When thermal ALD of Cu on Cu(111) from [Cu(iPr-amd)]2, then (CH3)2NNH2 (doses: 10 Pa for 2 s then 100 Pa for 10 s, with 5 s purges, iPr-amd: N,N'-diisopropylacetamidinate) is calculated with a mean-field microkinetic model on r2SCAN+rVV10//rev-vdW-DF2 (worse than guessing on published processes) (remark: this model missed its lab check; the precursor already loosens a ligand as it lands; the model has no sink for the precursor's carbon, so any that stays limits growth; unlimited, CVD-like growth from an endless supply of gas), the net Cu GPC at 100 °C is 6.0 atoms/nm².